Computed values

Li5Ga2 (space group C2/m) / derived from the RPA on formation and cohesion (on PBEsol's orbitals) / formation energy per Li atom by the RPA: -0.36 eV
Ge2 In1 Li3 (space group I4_1/amd) / derived from the RPA on formation and cohesion (on PBEsol's orbitals) / formation energy per Li atom by the RPA: -0.48 eV